Computed values

compound, symmetry, system, method, remark, CBM effective mass [m_e]
Ag2O3, Fdd2, -, GGA-PBEsol, -, 0.90
CsZnP, P-6m2, -2.4% uniaxial strain along [1-100], vdW-DF2, -, 0.09
Ba2AlGaSn2H2, P3m1, +2.25% uniaxial strain along [0001], r²SCAN, -, 0.07
CdTiSO6, P-31c, -, GGA-PBEsol, -, 1.01
C8H32N4O16P4, I-4, -, rVV10, -, 1.02
SOI2, P21/m, -, r2SCAN+D3(BJ), -, 1.04
Pb3Be3S2Se4, Cm, +1.5% uniaxial strain along [010], PBEsol+D3(BJ), -, 0.59
AsInPbCl6, P312, -, GGA-PBEsol, doubtful, 0.49
BaGeS2O8, R-3m, -, GGA-PBEsol, doubtful, 1.25
Ca2BiSbO6, C2/m, -, LAK, -, 0.57
CdZnGeSe4, I-4, -1.5% biaxial strain in the (001) plane, HSE, -, 0.17
BeMg3S4, I-42m, -, GGA-PBEsol, -, 0.44